Computed values

Within LDA, monoclinic TiNi (+2% uniaxial strain along [100]) is found to have a density of states within about 0.2 eV of the Fermi level of 0.780 states/eV per atom and a mean Fermi velocity of 2.259 10⁵ m/s.

Within PBEsol, zinc-blende GaN (F-43m) is found to have a calculated band gap of 1.72 eV. When it is measured, the band gap is 3.3 eV (zincblende, direct).